DFT results

compound & symmetry & system & method & remark & result \\
\hline
amorphous SiO$_2$ surface with 4.1 OH groups per nm² & - & band of the C-C stretch of CH3 bonded to C (mixed with the rock of CH3 bonded to C; N-C stretch of CH3 bonded to N; the higher in wavenumber of 2 such; one mode per cell) at the reacting site after the step (O)2Hf(NEtMe)2* + H2O → (O)2Hf(NEtMe)(OH)* + HNEtMe (earlier: Hf(NEtMe)4 binds at O-H and loses NEtMe as HNEtMe, then the grafted group loses NEtMe as HNEtMe to another O-H), slab model with a cell area of 1.5 nm² & DFT (PBEsol) & such values missed their lab check in r2SCAN+rVV10; one small patch, and a learned potential made the glass; the product may have lower forms & harmonic wavenumber 1051 cm-1 \\
(2×1)-reconstructed Ge(100) surface with each dimer capped by one SH and one H and all SH on the same side of the row & - & band of the S-H stretch of weakly hydrogen-bonded SH bonded to Ge (3 modes per cell), slab model with a cell area of 1.3 nm² & DFT (PBEsol) & - & harmonic wavenumber (intensity-weighted mean) 2457 cm-1 \\
wurtzite GaN & P63mc & Be on Ga's site next to a vacancy of N, charge +2, Cs symmetry, local vibrational mode: the 3rd highest of 5, in a phonon gap & HSE06 at r2SCAN's lattice & its lab check passed, but had no case like this & harmonic wavenumber 472 cm-1 \\
bare (111)-oriented Ir & - & band of the Si-H stretch of SiH bonded to three Ir (one mode per cell) at the reacting site after the step SiH2Cl* → SiH2* + Cl* (earlier: SiH2Cl2 dissociates at its bond to Cl), slab model with a cell area of 1.0 nm² & rev-vdW-DF2 & such values missed their lab check in r2SCAN+rVV10; one H had left the Si atom beforehand, which the equation doesn't show; the product may have lower forms & harmonic wavenumber 2135 cm-1 \\
bare (0001)-oriented Ru & - & band of the skeletal bend at N bonded to two C and two Ru (mixed with the antisymmetric Ru-N stretch of N bonded to two C and two Ru; skeletal bend at Ru bonded to N and 9 Ru; the lower in wavenumber of 2 such; one mode per cell) at the reacting site after the step SiMe3* → SiMe2* + Me* (earlier: SiMe3(NMe2) dissociates at its bond to NMe2), slab model with a cell area of 1.0 nm² & DFT (PBEsol) & such values missed their lab check in r2SCAN+rVV10; the product may have lower forms & harmonic wavenumber 400 cm-1 \\
(0001) surface of β-Si$_3$N$_4$ bearing 6.0 NH$_2$ and 6.0 NH per square nanometer & - & band of the N-H stretch of weakly hydrogen-bonded NH bonded to Hf and Si (one mode per cell) at the reacting site before the step N-Hf(NH2)(NEtMe)2* + NH3 → N-Hf(NH2)2(NEtMe)* + HNEtMe (earlier: Hf(NEtMe)4 binds at N-H and loses NEtMe as HNEtMe, then NH3 replaces the grafted group's NEtMe with NH2, releasing HNEtMe), slab model with a cell area of 1.5 nm² & DFT (PBEsol) & such values missed their lab check in r2SCAN+rVV10 & harmonic wavenumber 3418 cm-1 \\
wurtzite AlN & P63mc & Ge on Al's site next to Si on Al's site, charge -2, Cs symmetry, local vibrational mode: the only one, mainly a stretch of N-Si & HSE06 at r2SCAN's lattice & - & harmonic wavenumber (72-site cell, one k-point) 1037 cm-1 \\
bare Mo(110) & - & band of the rock of CH3 bonded to N (the 3rd highest in wavenumber of 4 such; one mode per cell) at the reacting site after the step SiMe3(NMe2) → SiMe3* + NMe2*, 1.1 nm² cell & rev-vdW-DF2 & such values missed their lab check in r2SCAN+rVV10; the product may have lower forms & harmonic wavenumber 1042 cm-1 \\
amorphous InGaZnO$_4$ surface with 6.9 OH groups per nm² & - & band of the Si-H stretch of SiH2 bonded to N and O (the higher in wavenumber of 2 such; one mode per cell) at the reacting site before the step O-SiH2(NEt2)* + H2O → O-SiH2(OH)* + HNEt2 (earlier: SiH2(NEt2)2 binds at O-H and loses NEt2 as HNEt2), slab model with a cell area of 1.2 nm² & rev-vdW-DF2 & such values missed their lab check in r2SCAN+rVV10; one small patch, and a learned potential made the glass & harmonic wavenumber 2131 cm-1 \\
Si(111), with one OH on each top Si atom & - & gain peak (mostly the antisymmetric C-H stretch of CH3 bonded to Si) in the infrared difference spectrum (after less before, reacting groups only, field normal to the surface, 20 cm-1 line width) of the step O-H* + SiMe3(NMe2) → O-SiMe3* + HNMe2, 1.2 nm² cell & r2SCAN+rVV10 & an idealized termination; the product may have lower forms & harmonic wavenumber 3097 cm-1 \\
bare α-Al$_2$O$_3$(0001) slab & - & band of the Mo-O stretch of O bonded to two Al and Mo (mixed with the Al-O stretch of O bonded to two Al and Mo; one mode per cell) at the reacting site after the step MoCl5 → MoCl4* + Cl*, slab model with a cell area of 1.4 nm² & DFT (PBEsol) & such values missed their lab check in r2SCAN+rVV10; the product may have lower forms & harmonic wavenumber 752 cm-1 \\
bare (111)-oriented Rh & - & band of the up-and-down vibration of H bonded to three Rh (one mode per cell) at the reacting site before the step C5H5* + H* → CpH (earlier: CpH dissociates at a bond to H), slab model with a cell area of 1.0 nm² & r2SCAN+rVV10 & such values missed their lab check in r2SCAN+rVV10 & harmonic wavenumber 1116 cm-1; harmonic wavenumber with D in place of H 789 cm-1 \\
MgO & Fm-3m & Ga on Mg's site next to interstitial H, charge -2, C3v symmetry, local vibrational mode: the 2nd highest of 2, 2-fold degenerate & PBEsol at r2SCAN's lattice & - & harmonic wavenumber (78-site cell, one k-point) 1597 cm-1 \\
hydroxylated m-HfO$_2$($\bar{1}$11) surface (OH coverage: 2.3 nm⁻² terminal, 2.3 nm⁻² bridging) & - & band of the Hf-O stretch of O bonded to Hf and Mo (mixed with the antisymmetric Hf-O stretch of O bonded to three Hf and Mo; the higher in wavenumber of 2 such; 2 modes per cell) at the reacting site after the step O-H* + O-MoO2Cl* → (O)2MoO2* + HCl (earlier: MoO2Cl2 binds at O-H and loses Cl as HCl), slab model with a cell area of 1.3 nm² & rev-vdW-DF2 & such values missed their lab check in r2SCAN+rVV10; other bonds also changed, which the equation doesn't show; the product may have lower forms; less sure, as it couples to atoms that were held & harmonic wavenumber (intensity-weighted mean) 516 cm-1 \\
A-La$_2$O$_3$ & - & H interstitial paired with a Zr-for-La substitution, charge 0, C1 but nearly Cs symmetry, local vibrational mode: the highest of 5 & HSE06 at r2SCAN's lattice & the structure may be metastable in r2SCAN & harmonic wavenumber (70-site cell, one k-point) 1111 cm-1 \\
4H-SiC & P63mc & Si on C's site next to vanadium (V, which isn't a vacancy) on Si's site, 4H polytype, charge +3, Cs symmetry, local vibrational mode: the highest of 4, mainly a stretch of C-Si & RPBE at r2SCAN's lattice & may lie within the host's longitudinal optical band & harmonic wavenumber 980 cm-1 \\
Si$_{0.5}$Ge$_{0.5}$(100), dimers OH-terminated on Si and H-terminated on Ge, alternating sides along the row & - & band of the antisymmetric deformation of CH3 bonded to N (12 modes per cell) at the reacting site after the step O-H* + Hf(NMe2)4 → O-Hf(NMe2)3* + HNMe2, slab model with a cell area of 1.2 nm² & DFT (PBEsol) & one random arrangement of the alloy; the product may have lower forms & harmonic wavenumber (intensity-weighted mean) 1410 cm-1 \\